Computed values

Within LDA, a two-dimensional structure of ordered In₀.₅Ga₀.₅S₀.₅Se₀.₅ (remark: doubtful) is found to have an EA of 4.96 eV. Within PBEsol, KNa4AuSb2 (R-3m) is found to have a direction-averaged hole mass mh (harmonic mean) of 0.347 mₑ. FePt₂Ni (#47) was studied in r2SCAN, where its magnetization M equals 1.22 Bohr magnetons per atom. Within PBE, cubic tungsten trioxide (-3% uniaxial strain along [110]) is found to have an E_strained − E_unstrained of 9.249 meV/atom and a uniaxial stress (+ tensile, − compressive) of -7.068 GPa. Y₂CuGa₈ (#123) (+0.5% uniaxial strain along [100]) was studied in PBE, where its electronic density of states near the Fermi level (within about 0.4 eV) equals 0.386 states/eV per atom, its E_strained − E_unstrained equals 0.083 meV/atom and its uniaxial stress (+ tensile, − compressive) equals 0.399 GPa. Within GFN1-xTB (tight binding), ordered Ge₀.₅Si₁.₅C₃ (#160) is found to have a volume per atom of 10.7 Å3/atom. Within PET-OMat-S (machine-learned potential), cubic perovskite barium stannate (+1.5% uniaxial strain along [110]) is found to have an E_strained − E_unstrained of 2.151 meV/atom and a uniaxial stress (+ tensile, − compressive) of 3.127 GPa. InAlSb2 (P3m1) was studied in r2SCAN, where its electron effective mass m* equals 0.09 mₑ.